DFT results

compound  space group  case  theory  remark  result
K$_{3}$F$_{2}$Br  #71  -  HSE06  without LO-TO splitting  top zone-centre optical mode 220 cm⁻¹
MgAlInS4  P222  -  r²SCAN+D3(BJ)  -  static dielectric constant 7.6
La$_{2}$MnSn  #160  -  r²SCAN  not the ground state  crystallographic density D$_{x}$ 6.408 g/cm^3; avg. NN distance r$_{NN}$ 3.028 Å; lattice constant a 4.828 Å; c-axis length 17.39 Å; average distance from the Mn site to its 3 nearest neighbors 2.805 Å
Ti5Pd  Cmmm  +3% uniaxial strain along [100]  GGA-PBEsol  -  lowest zone-centre optic mode frequency (negative when imaginary) 65.28 cm⁻¹